Within r²SCAN, an In atom (neighbours O at 2.04, 2.13, 2.18, 2.29 and 2.34 Å; H at 1.97 Å; nearest metal Ga at 3.04 Å; 1.97 Å from the defect) at an O vacancy holding one H (charge 0; as H on metal; the missing O was bonded to 2 In and 1 Zn; nearest metals Zn at 1.7 Å, In at 2.3 Å, In at 2.4 Å, Ga at 3.2 Å and Ga at 3.7 Å) in amorphous InGaZnO4 of low density (4.75 g/cm³) (remark: not checked against measurements; a learned potential made the glass; this method's Ga and In couplings were 30 to 70% too small in two measured radicals; the isotropic part lacks core polarization; this form is never the stable one in HSE06) is found to have a ¹¹⁵In hyperfine tensor average (Axx + Ayy + Azz)/3 of 303 MHz, a weakest principal hyperfine coupling to the indium-115 nucleus of 287 MHz, a middle eigenvalue of the In-115 hyperfine matrix (ordered by magnitude) of 289 MHz and a largest-magnitude principal value of the ¹¹⁵In hyperfine tensor of 332 MHz.